First-principles data

Li2Al2Te3Se [C2] | HSE | volume 28.1 Å³/atom
Ge₅SSe₂Te₂ [No. 107] | MACE-MPA-0 (machine-learned potential) | energy of formation -0.15 eV/atom